r2SCAN+rVV10 gives GaN(10-10), with one OH on each top Ga and one H on each top N, after adsorbing 1.0 HF per nm² (0.99 nm² cell) (remark: a rebuilt layer, which a real surface needn't reach) an E_v of the slab's upper half relative to E_vac of -6.41 eV and a lowest unoccupied state in the upper half of the slab, referenced to the vacuum level of -3.71 eV.
r2SCAN+rVV10 predicts that the reaction Si-O + H2 → Si-H + H-O of one molecule with one Si-O bond in amorphous Al2SiO5 network (at one 1.57 Å bond picked for a low transition state, with the attacked Si bonded to 4 O, and the leaving O to 1 Si and 1 Al at an angle of 147° to the bond) (remark: this method missed its lab check on reaction energies; a learned potential made the glass; the search is unsure in glasses with a metal; the attacked bond doesn't fully break) has a reaction energy ΔE referenced to the isolated molecule and the bare glass, negative if favorable of 0.87 eV.